Calculated properties

| formula | space group | theory | result |
|---|---|---|---|
| orthorhombic Ga<sub>4</sub>Cu | Cmcm | DFT (r2SCAN) | formation energy 0.01 eV per atom |
| rhombohedral Zn<sub>9</sub>LaCa<sub>2</sub> | R-3m | DFT (r2SCAN) | states at the Fermi level 0.42 per eV per atom |
| hexagonal Al<sub>3</sub>ZnCa<sub>3</sub>Ge<sub>2</sub> | P-62m | DFT (r2SCAN) | volume 20.8 Å³ per atom |
| CsNbCl6 | C2/c | r2SCAN+rVV10 | calculated least direct gap 2.58 eV |